Simulation summary

r2SCAN+rVV10 with HSE06 band edges gives Pmc21 AlGaN2(100) [wurtzite (11-20)] on Pnma SrH2(100) a valence-band offset (AlGaN2 minus SrH2) of 0.705 eV and a conduction-band offset (AlGaN2 minus SrH2) of 0.883 eV.
r2SCAN+rVV10 gives monolayer PtSe2 on As(0001) an unrelaxed W_sep of 0.346 J m⁻², a monolayer–substrate separation of 2.82 Å, a contact work function of 4.29 eV and a shift of the vacuum level caused by the 2D overlayer of 0.224 eV.
r2SCAN+rVV10 predicts that monolayer yttrium oxyiodide stacked on monolayer platinum ditelluride has a binding energy Eb of 11.9 meV/Å², an interlayer distance d of 3.87 Å and an interfacial dipole step ΔV of -0.149 eV.
r2SCAN+rVV10 gives the gold (100) [Fm-3m]/ruthenium diboride (110) [Pmmn] interface a work of separation of 2.76 J m⁻², a minimum interfacial distance of 2.16 Å and a ΔΦ (Au relative to RuB2) of -0.262 eV.
r2SCAN+rVV10 predicts that Fm-3m CaF2(110) on Fm-3m BaO(100), fit 2 has a work of separation of 0.522 J m⁻², a minimum interfacial distance of 2.42 Å and an interface dipole barrier of 0.465 eV.
r2SCAN+rVV10 predicts that the vanadium aluminum carbide (0001) [P63/mmc]/dicalcium silicate (100) [Pnma] interface, fit 2 has a minimum interfacial distance of 2.10 Å and an interface dipole barrier of 3.97 eV.
r2SCAN+rVV10 predicts that the tantalum nitride (100) [Fm-3m]/niobium tetratelluride (100) [P4/mcc] interface has a work of separation of 1.16 J m⁻², a minimum interfacial distance of 2.85 Å and a ΔΦ (TaN relative to NbTe4) of -2.00 eV.
r2SCAN+rVV10 with HSE06 band edges gives I4/mcm W2B(001) on P63/mmc Al5C3N(0001) (remark: this method failed a lab check: a barrier's change between two metals on one substrate) an n-type barrier height of 0.541 eV and a p-type barrier height of 1.76 eV.
r2SCAN+rVV10 gives the gold (110) [Fm-3m]/rubidium hexachlorotellurate (110) [Fm-3m] interface (remark: this method failed a lab check: work of separation) a work of separation of 0.292 J m⁻².
r2SCAN+rVV10 predicts that the palladium (110) [Fm-3m]/alumina (100) [C2/m] interface has a minimum interfacial distance of 2.25 Å and an interface dipole barrier of 0.817 eV.
r²SCAN gives La3Co on amorphous HfO2 (remark: a learned potential made the glass) a workfunction of the detached gate metal of 2.67 eV.
r2SCAN+rVV10 gives the barium oxide (100) [Fm-3m]/molybdenum diselenide (0001) [P63/mmc] interface a work of separation of 0.433 J m⁻², a minimum interfacial distance of 3.53 Å and an interface dipole barrier of -0.972 eV.
r2SCAN+rVV10 predicts that P63/mmc Ti(10-11) on Pnnm InS(101) has a minimum interfacial distance of 2.29 Å and an interface dipole barrier of -0.698 eV.
r2SCAN with HSE06 band edges gives a thulium contact to gallium phosphide (110) (remark: this method failed a lab check: a barrier's change between two contacts on one III–V crystal; this method failed a lab check: a barrier's change between two nitrides or other such compounds on Si or Ge; 4f levels left out) an n-type barrier height of 1.01 eV and a p-type barrier height of 1.22 eV.
r2SCAN+rVV10 gives the copper indium diselenide (101) [I-42d]/Sr4P2O (110) [I4/mmm] interface a work of separation of 0.936 J m⁻², a minimum interfacial distance of 2.19 Å and an interface dipole barrier of 2.25 eV.
r2SCAN+rVV10 gives the magnesium silicon arsenide (101) [I-42d]/gallium oxide (100) [C2/m] interface, fit 2 a work of separation of 0.617 J m⁻², a minimum interfacial distance of 2.00 Å and an interface dipole barrier of 0.522 eV.
HSE06 + spin-orbit coupling predicts that gallium antimonide/In0.8125Ga0.1875As0.375Sb0.625, strained to GaSb (001) (remark: a layer has next to no gap) has a conduction-band offset (In0.8125Ga0.1875As0.375Sb0.625 minus GaSb) of -0.575 eV, a valence-band offset (GaSb minus In0.8125Ga0.1875As0.375Sb0.625) of 0.0211 eV, a calculated energy gap of GaSb of 0.589 eV and a calculated energy gap of In0.8125Ga0.1875As0.375Sb0.625 of 0.0352 eV.
r2SCAN+rVV10 gives the gallium nitride (110) [F-43m]/lithium sulfide (110) [Fm-3m] interface a work of separation of 0.906 J m⁻², a minimum interfacial distance of 2.07 Å and an interface dipole barrier of 0.666 eV.
r²SCAN predicts that BaCu2Ge in Pmmn has a net spin moment of 0.00 μB/atom.
r2SCAN+rVV10 with HSE06 band edges predicts that a zinc pyrovanadate (021) [C2/m]/silicon (110) [Fd-3m] stack has a valence-band offset (Zn2V2O7 minus Si) of -2.49 eV and a conduction-band offset (Zn2V2O7 minus Si) of -0.155 eV.
r2SCAN with HSE06 band edges gives Cd on Ga2AsSb(110) (remark: this method failed a lab check: a barrier's change between two contacts on one III–V crystal; this method failed a lab check: a barrier's change between two nitrides or other such compounds on Si or Ge) an n-type barrier height of 0.255 eV and a p-type barrier height of 0.157 eV.
r2SCAN+rVV10 gives the Ti3Se4 (10-10) [P63/m]/aluminum (111) [Fm-3m] interface a work of separation of 1.38 J m⁻², a minimum interfacial distance of 2.66 Å and a ΔΦ (Ti3Se4 relative to Al) of -0.473 eV.
r2SCAN+rVV10 gives the silicon carbide (110) [F-43m]/chromium disilicide (10-10) [P6222] interface a minimum interfacial distance of 1.93 Å.
a dielectric-dependent hybrid + spin-orbit coupling gives PbTi0.25Zr0.75O3/Sr0.5Pb0.5Hf0.75Ti0.25O3, strained to Sr0.5Pb0.5Hf0.75Ti0.25O3 (001) a valence-band offset (PbTi0.25Zr0.75O3 minus Sr0.5Pb0.5Hf0.75Ti0.25O3) of 0.0253 eV, a calculated energy gap of PbTi0.25Zr0.75O3 of 3.27 eV and a calculated energy gap of Sr0.5Pb0.5Hf0.75Ti0.25O3 of 3.54 eV.
r²SCAN predicts that hexagonal LuZr in P-6m2, hexagonal has a net spin moment of 0.04 μB/atom.
r2SCAN+rVV10 with HSE06 band edges gives the silver (111)/hafnium oxide (001) (tetragonal zirconia type) interface an n-type barrier height of 1.50 eV.
HSE06 with spin-orbit coupling where it matters, at 300 K predicts that monoclinic BaGeS3 in P21/c, monoclinic has a HSE06 electron DOS mass of 3.03 m₀.
r2SCAN+rVV10 gives the GeAsSe (001) [Pnna]/lithium hexafluorozirconate (20-21) [P-31m] interface a work of separation of 0.133 J m⁻², a minimum interfacial distance of 2.86 Å and an interface dipole barrier of 0.0941 eV.
r2SCAN+rVV10 with HSE06 band edges predicts that monolayer calcium iodide stacked on monolayer In2Se3-oct has a conduction-band offset (CaI2 minus In2Se3-oct) of 2.94 eV.
r2SCAN+rVV10 with HSE06 band edges gives a MgAl2Se4 (0001) [R-3m]/NaErS2 (0001) [R-3m] stack (remark: 4f levels left out) a valence-band offset (MgAl2Se4 minus NaErS2) of -1.30 eV and a conduction-band offset (MgAl2Se4 minus NaErS2) of -2.48 eV.
r2SCAN+rVV10 gives the sodium (111) [Im-3m]/ZrNi3 (0001) [P63/mmc] interface a work of separation of 1.46 J m⁻², a minimum interfacial distance of 2.68 Å and a ΔΦ (Na relative to ZrNi3) of -2.05 eV.
r2SCAN+rVV10 gives R-3m RbTbSe2(0001) on P-3m1 ZrS2(0001) a work of separation of 0.397 J m⁻², a minimum interfacial distance of 3.23 Å and an interface dipole barrier of -3.54 eV.